Simulation summary

otherwise H-covered Si(001)-2×1, reaction SiH3CH3(g) → SiH3* + CH3* (dissociative adsorption) at the two atoms of one dimer (bare Ge and bare Ge), 2.36 nm² cell by ωB97M-V//r2SCAN+rVV10 (remark: not checked against measurements) → reactant adsorption energy (negative if bound) -0.57 eV, reaction energy ΔE, separated reactants → product -1.85 eV
(101) surface of α-cristobalite SiO2 with a single-silanol density of 4.9 nm⁻², etch step (*O)3Si(NH2) + H2O(g) → (*O)3Si(OH) + NH3(g) (H2O replacing NH2), 1.63 nm² surface cell by rev-vdW-DF2//r2SCAN+rVV10 (remark: not checked against measurements) → E_ads of the reactant (negative if bound) -0.70 eV, ΔE_rxn with reactants and products at infinite separation -0.24 eV, ΔE on going from isolated reactants to isolated products at the preferred site among those tested -0.35 eV, relative energy of the adsorbed product state (separated reactants = 0) -0.51 eV, desorption energy of the gas-phase product 0.27 eV